Formula, Symmetry, Case, Theory, Remark, Result
ordered Ga1.5Al0.5O3, R3, -0.8% biaxial strain parallel to (0001), r²SCAN+D4, -, "reciprocal of the direction-averaged inverse hole effective mass 1.409 m0; total energy per atom referenced to zero strain 1.881 meV per atom; average in-plane normal stress (+ tensile, − compressive) -4.229 GPa"
Si3C5, P-43m, -, DFT (PBEsol), -, reciprocal of the direction-averaged inverse hole effective mass 0.474 m0
layered LiNbO2, -, -, DFT-LDA, -, reciprocal of the direction-averaged inverse hole effective mass 0.638 m0
PbZrO3, I4/m, on the lattice of PbTiO3, MS2, -, reciprocal of the direction-averaged inverse hole effective mass 1.196 m0
ordered PbZr0.5Ti0.5O3, Amm2, "+2.25% biaxial strain parallel to (001), zero out-of-plane strain", DFT (PBEsol), -, "reciprocal of the direction-averaged inverse hole effective mass 0.607 m0; total energy per atom referenced to zero strain 12.37 meV per atom; average in-plane normal stress (+ tensile, − compressive) 6.612 GPa"
AlGa2P3, P3m1, -, GLLB-SC, -, reciprocal of the direction-averaged inverse hole effective mass 0.283 m0
ordered LiTa0.5Nb0.5O3, R3, +0.8% biaxial strain parallel to (0001), r2SCAN meta-GGA, -, reciprocal of the direction-averaged inverse hole effective mass 1.968 m0
rutile GeO2, P42/mnm, at 9 GPa, DFT (PBEsol), -, reciprocal of the direction-averaged inverse hole effective mass 1.221 m0
F2Ge, P2_12_12_1, "+1% biaxial strain parallel to (100), zero out-of-plane strain", rev-vdW-DF2, -, "reciprocal of the direction-averaged inverse hole effective mass 2.286 m0; total energy per atom referenced to zero strain -0.241 meV per atom; average in-plane normal stress (+ tensile, − compressive) 0.441 GPa"
α-N4Si3, -, "-3% biaxial strain parallel to (0001), zero out-of-plane strain", DFT (PBE), -, reciprocal of the direction-averaged inverse hole effective mass 1.541 m0
ordered NaTa0.5Nb0.5O3, R-3, uniaxial strain ε = -1% along [0001], DFT (PBE), doubtful, reciprocal of the direction-averaged inverse hole effective mass 3.571 m0
ordered In0.25Ga0.25Al0.5Sb, P-4m2, -, PW91, -, reciprocal of the direction-averaged inverse hole effective mass 0.059 m0